DFT results

Within r²SCAN+rVV10, trigonal Al3KP4Sn in P3m1 is found to have a volume of 23.3 Å³/atom.

monoclinic BiLu3Mo2O12 in P2/c (element: Bi) was studied in r²SCAN+U, harmonic, where its lowest optical phonon at Γ (negative if imaginary) by r2SCAN+U equals -13 cm⁻¹, its highest phonon at Γ without the LO shift by r2SCAN+U equals 804 cm⁻¹, its lowest phonon among the waves that double the cell (negative if imaginary) by r2SCAN+U equals -27 cm⁻¹, its most imaginary phonon (negative, or 0 if there is none) by r2SCAN+U equals -27 cm⁻¹ and its top of the phonon spectrum by r2SCAN+U equals 822 cm⁻¹.

Within r²SCAN's bands fitted to HSE06's (with spin-orbit coupling), tetragonal AgCu4O8Y in I-4 (temperature: 900, bands: hse06, carriers: electrons, doping: 19) is found to have a band gap of the bands used, in HSE06 with spin-orbit coupling of 1.22 eV.

Within r2SCAN, the (001) surface of Sc2Ga2Hf5O16 in C2/m is found to have an ionization energy of 6.87 eV.

Within Meep, on r²SCAN, cubic Hf3MgN4 in Pm-3m is found to have a wire-grid extinction ratio at 365 nm of 1.1 dB and a wire-grid transmittance at 365 nm of 92 %.

trigonal Bi2Co3LiSnZr3 in P3m1 was studied in r²SCAN+rVV10, where its density equals 9.28 g/cm³ and its cohesive energy equals 4.75 eV/atom.

tetragonal Bi2CaH2Mn2Sr in P4mm was studied in HSE06, where its calculated least direct gap equals 1.31 eV, its density equals 6.19 g/cm³ and its energy above competing phases equals -8 meV/atom.

Within r²SCAN+U, K2BaNiO3 in P4/mmm is found to have a net moment of 0.00 μB/atom.

tetragonal Ga2IrZn in P42nm (temperature: 600, bands: hse06, carriers: holes, doping: 19) was studied in strained cells' stresses (r²SCAN), where its longitudinal modulus, as AMSET was given it equals 220 GPa.

orthorhombic B2IrW2 in Pnnm was studied in r2SCAN, where its shear modulus equals 164 GPa and its Young's modulus equals 426 GPa.

Within r²SCAN with the gap of HSE06, with independent particles, rhombohedral Bi2CaO4 in R-3m is found to have a film's extinction coefficient k at 193 nm of 1.09 and a film's refractive index n at 193 nm of 2.23.

Within r2SCAN, the (150) surface plane of orthorhombic AlGaSiY in Cmcm is found to have a work function of 4.00 eV.

Within PBEsol, hexagonal MgN3Nb2 in P63/mcm is found to have a bulk modulus of 279 GPa.

orthorhombic As4Li5MgNiV in I222 was studied in r²SCAN+rVV10, where its volume equals 17.1 Å³/atom.

Within r²SCAN+rVV10, orthorhombic AlSbTeZn in Pmn21 is found to have an energy of formation of -0.38 eV/atom.

Within r2SCAN, trigonal In3Mo2S4Sn3 in P3m1 is found to have a volume of 23.1 Å³/atom.